Task: estimate the r²SCAN result for Mn3FeAs4 [P2/m].
Answer: elastic constant (C46) -1.6 GPa

Task: estimate the r²SCAN result for Ba2InGaO5 [Cmc21].
Answer: elastic constant (C11) 188 GPa, elastic constant (C12) 57.4 GPa, elastic constant (C13) 44.2 GPa, elastic constant (C22) 102 GPa, elastic constant (C23) 77.2 GPa and elastic constant (C33) 97.6 GPa

Task: estimate the r²SCAN result for Ba4Ge2O [No. 11] (remark: elastically unstable).
Answer: elastic constant (C46) -0.5 GPa

Task: estimate the r2SCAN+rVV10 result for Ag2NiVSe4 [P-42m].
Answer: elastic constant (C11) 51.6 GPa, elastic constant (C12) 16.2 GPa, elastic constant (C13) 16.1 GPa, elastic constant (C33) 66.5 GPa, elastic constant (C44) 7.4 GPa and elastic constant (C66) 4.5 GPa

Task: estimate the r²SCAN result for Ba5AgAu4 [P4/mmm].
Answer: elastic constant (C11) 57.1 GPa, elastic constant (C12) 22.9 GPa, elastic constant (C13) 23.2 GPa, elastic constant (C33) 55.3 GPa, elastic constant (C44) 12.3 GPa and elastic constant (C66) 12.9 GPa

Task: estimate the r²SCAN result for the Ba-Ca compound Ba7Ca5 [No. 65].
Answer: elastic constant (C44) 12.1 GPa, elastic constant (C55) 11.8 GPa and elastic constant (C66) 8.9 GPa

Task: estimate the r²SCAN result for Zr4Ni3Ir [Pmm2].
Answer: elastic constant (C44) 75.6 GPa, elastic constant (C55) 10.9 GPa and elastic constant (C66) 75.8 GPa

Q: What does r²SCAN give for the Sc-Ni compound Sc5Ni2 [No. 15]?
A: The elastic constant (C46) is 0.4 GPa.

Q: What does r²SCAN give for CdSO4·H2O [No. 14]?
A: The elastic constant (C44) is 18.2 GPa, the elastic constant (C55) is 26.6 GPa, the elastic constant (C66) is 26.2 GPa, the elastic constant (C15) is 17.0 GPa, the elastic constant (C25) is -5.8 GPa and the elastic constant (C35) is -0.3 GPa.

Task: estimate the r²SCAN result for the Y-Au-Zn compound YAu8Zn4 [No. 139].
Answer: elastic constant (C11) 175 GPa, elastic constant (C12) 111 GPa, elastic constant (C13) 86.2 GPa, elastic constant (C33) 135 GPa, elastic constant (C44) 12.1 GPa and elastic constant (C66) 31.7 GPa

Q: What does r2SCAN+rVV10 give for AgAu2F8 [P-1]?
A: The elastic constant (C11) is 47.6 GPa, the elastic constant (C12) is 22.8 GPa, the elastic constant (C13) is 23.0 GPa, the elastic constant (C22) is 77.5 GPa, the elastic constant (C23) is 30.2 GPa and the elastic constant (C33) is 75.8 GPa.

Q: What does r2SCAN+U give for Tb2NiMnO6 [P21/c]?
A: The elastic constant (C46) is 1.0 GPa.

Task: estimate the r²SCAN result for the Co-Pt compound Co4Pt [No. 87].
Answer: elastic constant (C11) 283 GPa, elastic constant (C12) 145 GPa, elastic constant (C13) 178 GPa, elastic constant (C33) 287 GPa, elastic constant (C44) 131 GPa and elastic constant (C66) 90.5 GPa

Q: What does r2SCAN+U give for MnV4O12 [C2]?
A: The elastic constant (C46) is 2.9 GPa.

Q: What does r2SCAN+U give for Co2Ti3P6TeO24 [No. 146]?
A: The elastic constant (C11) is 213 GPa, the elastic constant (C12) is 94.9 GPa, the elastic constant (C13) is 56.0 GPa, the elastic constant (C33) is 127 GPa, the elastic constant (C44) is 53.8 GPa and the elastic constant (C14) is -2.2 GPa.

Q: What does r²SCAN give for the Co-Ni-Sn compound CoNiSn2 [No. 10]?
A: The elastic constant (C44) is 64.5 GPa, the elastic constant (C55) is 50.7 GPa, the elastic constant (C66) is 58.8 GPa, the elastic constant (C15) is -9.9 GPa, the elastic constant (C25) is -9.4 GPa and the elastic constant (C35) is 2.2 GPa.

Q: What does r²SCAN give for scandium indium oxide (Sc6In2O) [No. 225]?
A: The elastic constant (C11) is 120 GPa, the elastic constant (C12) is 63.0 GPa and the elastic constant (C44) is 57.1 GPa.

Q: What does r²SCAN give for V4GaC2S [No. 187]?
A: The elastic constant (C11) is 348 GPa, the elastic constant (C12) is 87.9 GPa, the elastic constant (C13) is 139 GPa, the elastic constant (C33) is 319 GPa and the elastic constant (C44) is 153 GPa.

Task: estimate the r²SCAN result for CeTm3S6 [P21/m].
Answer: elastic constant (C44) 39.6 GPa, elastic constant (C55) 38.8 GPa, elastic constant (C66) 26.1 GPa, elastic constant (C15) 0.6 GPa, elastic constant (C25) -0.3 GPa and elastic constant (C35) -10.0 GPa

Q: What does r2SCAN+rVV10 give for lanthanum cobalt sulfide (La2CoS) [No. 63]?
A: The elastic constant (C11) is 115 GPa, the elastic constant (C12) is 32.9 GPa, the elastic constant (C13) is 64.1 GPa, the elastic constant (C22) is 83.0 GPa, the elastic constant (C23) is 29.4 GPa and the elastic constant (C33) is 113 GPa.

Q: What does r2SCAN+rVV10 give for In2SiSeS2 [No. 2]?
A: The elastic constant (C45) is -0.2 GPa, the elastic constant (C46) is 2.0 GPa and the elastic constant (C56) is 0.1 GPa.

Task: estimate the r²SCAN result for the Sr-Zn-In-Al compound Sr2Zn3InAl4 [No. 115].
Answer: elastic constant (C11) 113 GPa, elastic constant (C12) 13.2 GPa, elastic constant (C13) 43.4 GPa, elastic constant (C33) 96.8 GPa, elastic constant (C44) 46.6 GPa and elastic constant (C66) 38.0 GPa

Task: estimate the r²SCAN result for aluminum zirconium nitride (AlZr3N2) [No. 194].
Answer: elastic constant (C11) 345 GPa, elastic constant (C12) 90.3 GPa, elastic constant (C13) 107 GPa, elastic constant (C33) 299 GPa and elastic constant (C44) 131 GPa

Task: estimate the r2SCAN+rVV10 result for silver tin telluride (AgSn5Te6) [No. 12].
Answer: elastic constant (C46) 12.1 GPa